Simulation summary

Within DFT-r2SCAN, Am3Si6N11 (space group P4bm) is found to have an electrons per atom (filled shells, Am 6d) of 1.3, a band centre from the valence band top (filled shells, Am 6d) of -3.45 eV, an electrons per atom (filled shells, Am 5f) of 6.3, a band centre from the valence band top (filled shells, Am 5f) of -0.76 eV, an electrons per atom (filled shells, Si 3p) of 1.1 and a band centre from the valence band top (filled shells, Si 3p) of -5.60 eV.

intermetallic SrLaIn2 (space group P4/mmm) was studied in DFT-r2SCAN, where its electrons per atom (filled shells, La 5d) equals 2.2, its band centre from the Fermi level (filled shells, La 5d) equals -1.78 eV, its electrons per atom (filled shells, La 4f) equals 0.1, its band centre from the Fermi level (filled shells, La 4f) equals -0.83 eV, its electrons per atom (filled shells, In 5s) equals 1.4 and its band centre from the Fermi level (filled shells, In 5s) equals -5.27 eV.

the calcium bismuth chromium oxide CaBiCr2O6 (space group Pmn21) was studied in r2SCAN+U, where its electrons per atom (filled shells, O 2p) equals 5.0 and its band centre from the Fermi level (filled shells, O 2p) equals -3.30 eV.

Within DFT-r2SCAN, V2Rh3In (space group P4/mmm) is found to have an electrons per atom (filled shells, In 5p) of 2.2 and a band centre from the Fermi level (filled shells, In 5p) of -4.19 eV.

ordered Hf0.5Zr0.5Cu3 (space group Pmm2) was studied in DFT-r2SCAN, where its electrons per atom (filled shells, Hf 5d) equals 3.4, its band centre from the Fermi level (filled shells, Hf 5d) equals -2.70 eV, its electrons per atom (filled shells, Zr 4d) equals 3.4, its band centre from the Fermi level (filled shells, Zr 4d) equals -2.55 eV, its electrons per atom (filled shells, Cu 3d) equals 9.7 and its band centre from the Fermi level (filled shells, Cu 3d) equals -3.39 eV.

Within DFT-r2SCAN, the lanthanum cobalt silver nitride La6CoAg2N (space group P21/c) is found to have an electrons per atom (filled shells, La 5d) of 2.1, a band centre from the Fermi level (filled shells, La 5d) of -1.56 eV, an electrons per atom (filled shells, La 4f) of 0.2, a band centre from the Fermi level (filled shells, La 4f) of -1.51 eV, an electrons per atom (filled shells, Co 3d) of 8.0 and a band centre from the Fermi level (filled shells, Co 3d) of -1.64 eV.

intermetallic Sc4CoRu2In (space group R-3m) was studied in DFT-r2SCAN, where its electrons per atom (filled shells, Sc 3d) equals 1.8, its band centre from the Fermi level (filled shells, Sc 3d) equals -1.87 eV, its electrons per atom (filled shells, Co 3d) equals 7.9, its band centre from the Fermi level (filled shells, Co 3d) equals -1.86 eV, its electrons per atom (filled shells, Ru 4d) equals 7.5 and its band centre from the Fermi level (filled shells, Ru 4d) equals -1.95 eV.

the hafnium zirconium iridium antimonide Hf3Zr3IrSb2 (space group P-62m) was studied in DFT-r2SCAN, where its electrons per atom (filled shells, Hf 5d) equals 3.0, its band centre from the Fermi level (filled shells, Hf 5d) equals -2.08 eV, its electrons per atom (filled shells, Zr 4d) equals 3.2, its band centre from the Fermi level (filled shells, Zr 4d) equals -1.80 eV, its electrons per atom (filled shells, Ir 5d) equals 7.8 and its band centre from the Fermi level (filled shells, Ir 5d) equals -3.49 eV.

Within DFT-r2SCAN, Cu2ZnGaS4 (space group I-42m) is found to have an electrons per atom (filled shells, Cu 3d) of 9.6, a band centre from the Fermi level (filled shells, Cu 3d) of -2.03 eV, an electrons per atom (filled shells, Zn 3d) of 10, a band centre from the Fermi level (filled shells, Zn 3d) of -6.81 eV, an electrons per atom (filled shells, Ga 4s) of 1.0 and a band centre from the Fermi level (filled shells, Ga 4s) of -8.36 eV.

InAsSe3 (space group Cmc21) was studied in r2SCAN+rVV10, where its electrons per atom (filled shells, In 5s) equals 1.0, its band centre from the valence band top (filled shells, In 5s) equals -5.97 eV, its electrons per atom (filled shells, In 5p) equals 1.6, its electrons per atom (filled shells, As 4s) equals 1.9, its band centre from the valence band top (filled shells, As 4s) equals -10.13 eV and its electrons per atom (filled shells, As 4p) equals 2.7.

Within DFT-r2SCAN, ErPdCu4 (space group F-43m) is found to have an electrons per atom (filled shells, Er 5d) of 2.4, a band centre from the Fermi level (filled shells, Er 5d) of -2.94 eV, an electrons per atom (filled shells, Pd 4d) of 9.4, a band centre from the Fermi level (filled shells, Pd 4d) of -2.83 eV, an electrons per atom (filled shells, Cu 3d) of 9.7 and a band centre from the Fermi level (filled shells, Cu 3d) of -3.24 eV.

Within DFT-r2SCAN, intermetallic Sr2LaMg2In2 (space group R-3m) is found to have an electrons per atom (filled shells, In 5p) of 3.3 and a band centre from the Fermi level (filled shells, In 5p) of -1.54 eV.